DFT results

* Ir5La2Ge4 in No. 69: DFT-r2SCAN unscreened plasma energy of free electrons 3.63 eV, least unscreened plasma energy over polarisations 2.39 eV, lowest plasmon 15.77 eV, sunlight absorbed by an opaque piece 46 %, daylight through a 10 nm film 30 %, width of hyperbolic range 0.31 eV
* Zr2Hf in No. 63: DFT-r2SCAN unscreened plasma energy of free electrons 3.79 eV, least unscreened plasma energy over polarisations 3.22 eV, lowest plasmon 9.60 eV, plasmonic quality −ε1/ε2 at 633 nm 0.04, sunlight absorbed by an opaque piece 39 %, daylight through a 10 nm film 16 %
* RhNi2Fe in No. 119: DFT-r2SCAN unscreened plasma energy of free electrons 5.35 eV, plasmonic quality −ε1/ε2 at 633 nm 0.17, sunlight absorbed by an opaque piece 34 %, daylight through a 10 nm film 13 %, width of hyperbolic range 0.00 eV, mean interband ε2 from 800 to 2500 nm 38
* Sc2AgAu in Fm-3m: DFT-r2SCAN unscreened plasma energy of free electrons 4.78 eV, lowest plasmon 11.24 eV, plasmonic quality −ε1/ε2 at 633 nm 0.42, sunlight absorbed by an opaque piece 42 %, daylight through a 10 nm film 58 %, mean interband ε2 from 800 to 2500 nm 16
* AlCu2SrSe4 in No. 121: DFT-r2SCAN unscreened plasma energy of free electrons 1.93 eV, least unscreened plasma energy over polarisations 1.60 eV, lowest plasmon 1.02 eV, width of clear window above plasmon 0.00 eV, sunlight absorbed by an opaque piece 77 %, daylight through a 10 nm film 76 %
* Ca4Al5 in P63/mmc: DFT-r2SCAN unscreened plasma energy of free electrons 2.67 eV, lowest plasmon 11.97 eV, plasmonic quality −ε1/ε2 at 633 nm 0.14, sunlight absorbed by an opaque piece 42 %, daylight through a 10 nm film 25 %, width of hyperbolic range 0.00 eV
* Ag2Ca in No. 227: DFT-r2SCAN unscreened plasma energy of free electrons 5.22 eV, lowest plasmon 8.59 eV, plasmonic quality −ε1/ε2 at 633 nm 3.3, sunlight absorbed by an opaque piece 17 %, daylight through a 10 nm film 60 %, mean interband ε2 from 800 to 2500 nm 30
* Ti10CuSb5 in I422: DFT-r2SCAN unscreened plasma energy of free electrons 2.14 eV, least unscreened plasma energy over polarisations 1.47 eV, lowest plasmon 17.77 eV, plasmonic quality −ε1/ε2 at 633 nm 0.01, sunlight absorbed by an opaque piece 47 %, daylight through a 10 nm film 35 %
* NiGeSe in No. 14: DFT-r2SCAN unscreened plasma energy of free electrons 1.56 eV, least unscreened plasma energy over polarisations 1.47 eV, lowest plasmon 19.74 eV, sunlight absorbed by an opaque piece 47 %, daylight through a 10 nm film 15 %, width of hyperbolic range 0.00 eV
* Bi4InCa2 in No. 139: r2SCAN+rVV10 unscreened plasma energy of free electrons 6.32 eV, least unscreened plasma energy over polarisations 3.74 eV, lowest plasmon 12.00 eV, plasmonic quality −ε1/ε2 at 633 nm 1.2, sunlight absorbed by an opaque piece 26 %, daylight through a 10 nm film 35 %
* Cr3Ta4 in No. 191: DFT-r2SCAN unscreened plasma energy of free electrons 3.78 eV, least unscreened plasma energy over polarisations 3.62 eV, lowest plasmon 22.58 eV, sunlight absorbed by an opaque piece 37 %, daylight through a 10 nm film 12 %, width of hyperbolic range 0.00 eV
* Sn4ZnIr3Sr2 in No. 115: DFT-r2SCAN unscreened plasma energy of free electrons 4.07 eV, least unscreened plasma energy over polarisations 2.60 eV, lowest plasmon 13.55 eV, plasmonic quality −ε1/ε2 at 633 nm 0.24, sunlight absorbed by an opaque piece 38 %, daylight through a 10 nm film 32 %
* CaZnAl3 in I-4m2: DFT-r2SCAN unscreened plasma energy of free electrons 4.69 eV, least unscreened plasma energy over polarisations 2.89 eV, lowest plasmon 13.17 eV, sunlight absorbed by an opaque piece 40 %, daylight through a 10 nm film 15 %, width of hyperbolic range 0.08 eV
* Cd2Tb in No. 191: DFT-r2SCAN unscreened plasma energy of free electrons 5.17 eV, least unscreened plasma energy over polarisations 4.50 eV, lowest plasmon 7.35 eV, plasmonic quality −ε1/ε2 at 633 nm 0.59, sunlight absorbed by an opaque piece 42 %, daylight through a 10 nm film 43 %
* TiNiIr in P63/mmc: DFT-r2SCAN unscreened plasma energy of free electrons 4.24 eV, least unscreened plasma energy over polarisations 3.99 eV, lowest plasmon 8.10 eV, sunlight absorbed by an opaque piece 43 %, daylight through a 10 nm film 15 %, width of hyperbolic range 0.00 eV
* Zr5Ge3P in No. 193: DFT-r2SCAN unscreened plasma energy of free electrons 3.04 eV, least unscreened plasma energy over polarisations 2.60 eV, lowest plasmon 18.02 eV, sunlight absorbed by an opaque piece 48 %, daylight through a 10 nm film 22 %, width of hyperbolic range 0.00 eV
* Zn4MgCa in No. 216: DFT-r2SCAN unscreened plasma energy of free electrons 6.23 eV, lowest plasmon 11.42 eV, plasmonic quality −ε1/ε2 at 633 nm 0.47, sunlight absorbed by an opaque piece 24 %, daylight through a 10 nm film 14 %, mean interband ε2 from 800 to 2500 nm 48
* Al2PtAcGe in No. 107: DFT-r2SCAN unscreened plasma energy of free electrons 3.85 eV, least unscreened plasma energy over polarisations 3.42 eV, lowest plasmon 14.21 eV, sunlight absorbed by an opaque piece 45 %, daylight through a 10 nm film 21 %, width of hyperbolic range 0.00 eV
* TaTiC2 in No. 123: DFT-r2SCAN unscreened plasma energy of free electrons 6.43 eV, lowest plasmon 23.34 eV, sunlight absorbed by an opaque piece 47 %, daylight through a 10 nm film 46 %, width of hyperbolic range 0.00 eV, mean interband ε2 from 800 to 2500 nm 7.9
* FePd8 in I4/mmm: DFT-r2SCAN unscreened plasma energy of free electrons 5.88 eV, lowest plasmon 7.96 eV, plasmonic quality −ε1/ε2 at 633 nm 0.81, sunlight absorbed by an opaque piece 27 %, daylight through a 10 nm film 19 %, width of hyperbolic range 0.00 eV
* IrRu4Hf5 in No. 123: DFT-r2SCAN unscreened plasma energy of free electrons 4.03 eV, least unscreened plasma energy over polarisations 3.45 eV, lowest plasmon 15.63 eV, sunlight absorbed by an opaque piece 47 %, daylight through a 10 nm film 26 %, width of hyperbolic range 0.00 eV
* InCu2Pt9 in No. 123: DFT-r2SCAN unscreened plasma energy of free electrons 4.83 eV, least unscreened plasma energy over polarisations 4.36 eV, plasmonic quality −ε1/ε2 at 633 nm 0.69, sunlight absorbed by an opaque piece 27 %, daylight through a 10 nm film 20 %, width of hyperbolic range 0.00 eV
* GaCr4W in No. 216: DFT-r2SCAN unscreened plasma energy of free electrons 4.65 eV, lowest plasmon 18.47 eV, plasmonic quality −ε1/ε2 at 633 nm 0.08, sunlight absorbed by an opaque piece 38 %, daylight through a 10 nm film 12 %, mean interband ε2 from 800 to 2500 nm 34
* Os4Al13 in C2/m: DFT-r2SCAN unscreened plasma energy of free electrons 3.13 eV, least unscreened plasma energy over polarisations 1.81 eV, lowest plasmon 20.09 eV, sunlight absorbed by an opaque piece 58 %, daylight through a 10 nm film 37 %, width of hyperbolic range 0.21 eV
* Y2Pd3Pt3 in Pmmm: DFT-r2SCAN unscreened plasma energy of free electrons 4.77 eV, least unscreened plasma energy over polarisations 4.12 eV, lowest plasmon 20.07 eV, sunlight absorbed by an opaque piece 47 %, daylight through a 10 nm film 15 %, width of hyperbolic range 0.00 eV
* RhIrCu in P63mc: DFT-r2SCAN unscreened plasma energy of free electrons 6.13 eV, least unscreened plasma energy over polarisations 5.40 eV, plasmonic quality −ε1/ε2 at 633 nm 0.75, sunlight absorbed by an opaque piece 23 %, daylight through a 10 nm film 15 %, width of hyperbolic range 0.00 eV
* RuCoSe2 in No. 115: r2SCAN+rVV10 unscreened plasma energy of free electrons 3.35 eV, least unscreened plasma energy over polarisations 1.23 eV, lowest plasmon 21.26 eV, sunlight absorbed by an opaque piece 54 %, daylight through a 10 nm film 27 %, width of hyperbolic range 0.63 eV
* BaZn2GaP in I4mm: DFT-r2SCAN unscreened plasma energy of free electrons 3.18 eV, least unscreened plasma energy over polarisations 2.43 eV, lowest plasmon 12.55 eV, sunlight absorbed by an opaque piece 51 %, daylight through a 10 nm film 21 %, width of hyperbolic range 0.00 eV
* ZnCuSrGe2 in No. 119: DFT-r2SCAN unscreened plasma energy of free electrons 4.73 eV, least unscreened plasma energy over polarisations 4.11 eV, lowest plasmon 14.11 eV, sunlight absorbed by an opaque piece 49 %, daylight through a 10 nm film 30 %, width of hyperbolic range 0.00 eV
* GaSc3CN in No. 164: DFT-r2SCAN unscreened plasma energy of free electrons 3.48 eV, least unscreened plasma energy over polarisations 0.54 eV, lowest plasmon 13.21 eV, plasmonic quality −ε1/ε2 at 633 nm 0.02, sunlight absorbed by an opaque piece 49 %, daylight through a 10 nm film 39 %
* Au2Ag3Pt2 in No. 12: DFT-r2SCAN unscreened plasma energy of free electrons 5.41 eV, least unscreened plasma energy over polarisations 5.02 eV, lowest plasmon 22.57 eV, plasmonic quality −ε1/ε2 at 633 nm 0.45, sunlight absorbed by an opaque piece 34 %, daylight through a 10 nm film 27 %
* WVTi in No. 74: DFT-r2SCAN unscreened plasma energy of free electrons 4.05 eV, least unscreened plasma energy over polarisations 3.68 eV, lowest plasmon 10.61 eV, plasmonic quality −ε1/ε2 at 633 nm 0.01, sunlight absorbed by an opaque piece 38 %, daylight through a 10 nm film 14 %